At the an independent-particle absorption spectrum (r2SCAN, shifted to HSE06's gap) level, orthorhombic zinc tantalum nitride (Zn2TaN3) [Cmc21] (gap: HSE06, wavelength: 589, thickness: 500) shows a calculated absorption onset offset E_onset − Eg of 0.20 eV, a refractive index n (λ = 589 nm) of 2.53 and a refractive-index anisotropy at 589 nm of 0.080.

According to an independent-particle absorption spectrum (r2SCAN+U, shifted to HSE06's gap), orthorhombic iron vanadium oxide (FeVO4) [Cmcm] (gap: HSE06, wavelength: 193, thickness: 500) has a calculated absorption onset offset E_onset − Eg of 0.21 eV, a refractive index n (λ = 193 nm) of 2.16 and a refractive-index anisotropy at 193 nm of 0.367.

According to r2SCAN meta-GGA, trigonal Ba3ZnTiWO9 [P3m1] (gap: own, wavelength: 589, thickness: 500) has a calculated absorption onset offset E_onset − Eg of 0.27 eV, a calculated Kane energy at the minimum direct band gap of 0.00 eV, a refractive index n (λ = 589 nm) of 2.23 and a refractive-index anisotropy at 589 nm of 0.038.

At the an independent-particle absorption spectrum (r2SCAN, shifted to HSE06's gap) level, monoclinic magnesium gold tantalum oxide (Mg2AuTaO6) [P21/m] (gap: HSE06, wavelength: 589, thickness: 500) shows a calculated absorption onset offset E_onset − Eg of 0.43 eV, a refractive index n (λ = 589 nm) of 2.31 and a refractive-index anisotropy at 589 nm of 0.285.

According to an independent-particle absorption spectrum (r2SCAN, shifted to G0W0's gap), monoclinic GeNb2O6 [C2/c] has a calculated absorption onset offset E_onset − Eg of 0.06 eV, a refractive-index anisotropy at 589 nm of 0.231 and a refractive index n (λ = 589 nm) of 2.43.

According to an independent-particle absorption spectrum (r2SCAN, shifted to G0W0's gap), orthorhombic indium aluminum nitride (In2AlN3) [Cmc21] (gap: G0W0, wavelength: 589, thickness: 500) has a calculated absorption onset offset E_onset − Eg of 0.02 eV, a refractive index n (λ = 589 nm) of 2.51 and a refractive-index anisotropy at 589 nm of 0.002.

According to an independent-particle absorption spectrum (r2SCAN+U, shifted to HSE06's gap), rhombohedral nickel indium niobium oxide (Ni2InNbO6) [R3] (gap: HSE06, wavelength: 589, thickness: 500) has a calculated absorption onset offset E_onset − Eg of 0.40 eV, a refractive index n (λ = 589 nm) of 2.22 and a refractive-index anisotropy at 589 nm of 0.066.

At the an independent-particle absorption spectrum (r2SCAN+rVV10, shifted to HSE06's gap) level, orthorhombic GeS (gap: HSE06, wavelength: 589, thickness: 500) shows a calculated absorption onset offset E_onset − Eg of 0.68 eV, a refractive index n (λ = 589 nm) of 3.75 and a refractive-index anisotropy at 589 nm of 0.203. In the lab, it shows a refractive index of 3.5 (single crystal, 298 K, zero-frequency limit, electronic part only).

At the an independent-particle absorption spectrum (r2SCAN, shifted to HSE06's gap) level, trigonal InSiS3 [P-31m] (gap: HSE06, wavelength: 589, thickness: 500) shows a calculated absorption onset offset E_onset − Eg of 0.44 eV, a refractive index n (λ = 589 nm) of 2.48 and a refractive-index anisotropy at 589 nm of 0.332.

At the an independent-particle absorption spectrum (r2SCAN, shifted to G0W0's gap) level, tetragonal Ga4GeSb2Se [I-42m] shows a calculated absorption onset offset E_onset − Eg of 0.09 eV, a refractive-index anisotropy at 589 nm of 0.492 and a refractive index n (λ = 589 nm) of 4.30.

At the an independent-particle absorption spectrum (r2SCAN, shifted to HSE06's gap) level, monoclinic barium zinc gallium fluoride (BaZnGaF7) [P21/c] (gap: HSE06, wavelength: 589, thickness: 500) shows a calculated absorption onset offset E_onset − Eg of 0.97 eV, a refractive index n (λ = 589 nm) of 1.51 and a refractive-index anisotropy at 589 nm of 0.012.

At the an independent-particle absorption spectrum (r2SCAN+U, shifted to HSE06's gap) level, tetragonal GaCrTeO6 [P42nm] (gap: HSE06, wavelength: 589, thickness: 500) shows a calculated absorption onset offset E_onset − Eg of 0.70 eV, a refractive index n (λ = 589 nm) of 2.07 and a refractive-index anisotropy at 589 nm of 0.127.

At the an independent-particle absorption spectrum (r2SCAN, shifted to HSE06's gap) level, CaMg2N2 [P-3m1] (gap: HSE06, wavelength: 405, thickness: 500) shows a calculated absorption onset offset E_onset − Eg of 0.05 eV, a refractive index n (λ = 405 nm) of 2.49 and a refractive-index anisotropy at 405 nm of 0.133.

According to an independent-particle absorption spectrum (r2SCAN+rVV10, shifted to HSE06's gap), Ag2HgSiTe4 [I-4] has a calculated absorption onset offset E_onset − Eg of 0.04 eV, a refractive-index anisotropy at 589 nm of 0.068 and a refractive index n (λ = 589 nm) of 4.21.

According to an independent-particle absorption spectrum (r2SCAN, shifted to HSE06's gap), tetragonal CuIn2PSe2 [I-4m2] has a calculated absorption onset offset E_onset − Eg of 0.03 eV, a refractive-index anisotropy at 589 nm of 0.109 and a refractive index n (λ = 589 nm) of 3.15.

According to an independent-particle absorption spectrum (r2SCAN, shifted to HSE06's gap), Pb3(BO3)2 [P-1] has a calculated absorption onset offset E_onset − Eg of 0.14 eV, a refractive-index anisotropy at 589 nm of 0.224 and a refractive index n (λ = 589 nm) of 2.14.

At the an independent-particle absorption spectrum (r2SCAN+rVV10, shifted to HSE06's gap) level, CuZn2AlS4 [I-4] shows a calculated absorption onset offset E_onset − Eg of 0.08 eV, a refractive-index anisotropy at 589 nm of 0.012 and a refractive index n (λ = 589 nm) of 2.42.

At the r2SCAN+U level, murdochite-type Ni6MnO8 [Fm-3m] (gap: own, wavelength: 589, thickness: 200) shows a calculated absorption onset offset E_onset − Eg of 0.39 eV, a calculated Kane energy at the minimum direct band gap of 0.57 eV, a refractive index n (λ = 589 nm) of 2.51 and a refractive-index anisotropy at 589 nm of 0.017.

At the an independent-particle absorption spectrum (r2SCAN, shifted to HSE06's gap) level, tetragonal Zn2GeSe4 [I-42m] shows a calculated absorption onset offset E_onset − Eg of 0.07 eV.

According to an independent-particle absorption spectrum (r2SCAN, shifted to HSE06's gap), Ba2AgScO4 [P4/mmm] (gap: HSE06, wavelength: 589, thickness: 500) has a calculated absorption onset offset E_onset − Eg of 0.26 eV, a refractive index n (λ = 589 nm) of 2.15 and a refractive-index anisotropy at 589 nm of 0.084.

According to an independent-particle absorption spectrum (r2SCAN, shifted to HSE06's gap), orthorhombic CaTiO3 [Pnma] has a calculated absorption onset offset E_onset − Eg of 0.05 eV, a refractive-index anisotropy at 589 nm of 0.006 and a refractive index n (λ = 589 nm) of 2.32. As measured, it has a size of the birefringence of 0.002 (perovskite, orthorhombic, single crystal, at 589 nm) and a refractive index of 2.35 (average index).

According to an independent-particle absorption spectrum (r2SCAN, shifted to HSE06's gap), scheelite SrWO4 (gap: HSE06, wavelength: 589, thickness: 500) has a calculated absorption onset offset E_onset − Eg of 0.16 eV, a refractive index n (λ = 589 nm) of 1.94 and a refractive-index anisotropy at 589 nm of 0.032. Experiment gives it a refractive index of 1.8678 (scheelite, single crystal, at 808 nm, along c, minimum deviation prism).

At the an independent-particle absorption spectrum (r2SCAN, shifted to HSE06's gap) level, MgZnO2 [P3m1] shows a calculated absorption onset offset E_onset − Eg of 0.02 eV, a refractive-index anisotropy at 589 nm of 0.002 and a refractive index n (λ = 589 nm) of 1.81.

According to an independent-particle absorption spectrum (r2SCAN, shifted to HSE06's gap), monoclinic SrAlSiN3 [Cc] (gap: HSE06, wavelength: 589, thickness: 500) has a calculated absorption onset offset E_onset − Eg of 0.60 eV, a refractive index n (λ = 589 nm) of 2.12 and a refractive-index anisotropy at 589 nm of 0.066.

According to an independent-particle absorption spectrum (r2SCAN, shifted to HSE06's gap), Hg2ZnS3 [Cmc21] (gap: HSE06, wavelength: 589, thickness: 500) has a calculated absorption onset offset E_onset − Eg of 0.04 eV, a refractive index n (λ = 589 nm) of 2.75 and a refractive-index anisotropy at 589 nm of 0.035.

According to an independent-particle absorption spectrum (r2SCAN, shifted to HSE06's gap), orthorhombic La2Ti2O7 [Cmc21] has a calculated absorption onset offset E_onset − Eg of 0.19 eV, a refractive-index anisotropy at 589 nm of 0.031 and a refractive index n (λ = 589 nm) of 2.22.

According to r2SCAN+U, orthorhombic sodium calcium manganese oxide (NaCaMnO4) [Cmcm] has a calculated absorption onset offset E_onset − Eg of 0.15 eV, a refractive-index anisotropy at 589 nm of 0.170 and a refractive index n (λ = 589 nm) of 2.24.

According to an independent-particle absorption spectrum (r2SCAN, shifted to HSE06's gap), beta-NaFeO2-type LiGaS2 has a calculated absorption onset offset E_onset − Eg of 0.06 eV, a refractive-index anisotropy at 589 nm of 0.020 and a refractive index n (λ = 589 nm) of 2.22.

At the an independent-particle absorption spectrum (r2SCAN+rVV10, shifted to HSE06's gap) level, tetragonal thallium magnesium tin telluride (Tl2MgSnTe4) [I-42m] shows a calculated absorption onset offset E_onset − Eg of 0.70 eV, a refractive-index anisotropy at 589 nm of 0.233 and a refractive index n (λ = 589 nm) of 4.21.

According to an independent-particle absorption spectrum (r2SCAN, shifted to HSE06's gap), Ti2SnO6 [P-31m] (gap: HSE06, wavelength: 193, thickness: 500) has a calculated absorption onset offset E_onset − Eg of 0.71 eV, a refractive index n (λ = 193 nm) of 2.00 and a refractive-index anisotropy at 193 nm of 0.116.

According to r2SCAN meta-GGA, tetragonal thallium cadmium tin telluride (Tl2CdSnTe4) [I-42m] (gap: own, wavelength: 589, thickness: 500) has a calculated absorption onset offset E_onset − Eg of 0.69 eV, a calculated Kane energy at the minimum direct band gap of 0.00 eV, a refractive index n (λ = 589 nm) of 4.34 and a refractive-index anisotropy at 589 nm of 1.026.

At the an independent-particle absorption spectrum (r2SCAN+rVV10, shifted to HSE06's gap) level, chalcopyrite CuBSe2 (gap: HSE06, wavelength: 589, thickness: 500) shows a calculated absorption onset offset E_onset − Eg of 0.71 eV, a refractive index n (λ = 589 nm) of 3.07 and a refractive-index anisotropy at 589 nm of 0.020.